compound; case; theory; remark; result
free-standing ZrO2 slab (parent phase: monoclinic P21/c, orientation: (-111), cation layers: 6); clean surfaces, 2 In substituting for Zr and 1 O vacancy per 44 Å² cell, dopants in the surface cation layer; r²SCAN+rVV10; this method missed its lab check; In segregation energy relative to the film center, negative when favorable -0.864 eV per In
amorphous Ga-Zn-O with Ga:Zn = 1:2; "O atom (bonded to 2 Ga and 1 Zn; 2.71 Å from the defect) at an O vacancy holding two H (charge +2; as one H on metal and a hydroxyl; the missing O was bonded to 1 Ga and 3 Zn; nearest metals Ga at 1.7 Å, Zn at 2.1 Å, Zn at 2.3 Å, Zn at 2.9 Å and Ga at 3.4 Å)"; LAK on r²SCAN geometries; "such values missed their lab check; a learned potential made the glass"; ¹⁷O NMR quadrupolar coupling parameter C_Q 5.18 MHz
bare AlN(10-10); "band of the C-H stretch of CH3 bonded to N (the 4th highest in wavenumber of 6 such; 2 modes per cell) at the reacting site after the step Hf(NMe2)4 → Hf(NMe2)3* + NMe2*, 0.9 nm² cell"; HSE06-D3(BJ); the product may have lower forms; average interatomic distance in the bonds that stretch 1.095 Å
amorphous SiO2 capped with amorphous HfO2; "O atom (bonded to 3 Hf at 2.06 to 2.22 Å; 2.2 Å from the defect's centre; 2.2 Å into the amorphous HfO2 from the interface) at an O vacancy with added H (charge +1; 1.2 Å into the amorphous HfO2 from the interface) in a stack"; PBEsol ΔSCF on HSE06 geometries; "atoms' shifts narrowly missed their lab check; one small model of the interface"; "change in the same atom's O 1s binding energy on introducing the defect 0.32 eV; initial-state O 1s binding energy shift relative to the same atom in the defect-free structure 0.36 eV; O 1s chemical shift due to final-state effects, relative to the same atom in the defect-free system -0.04 eV"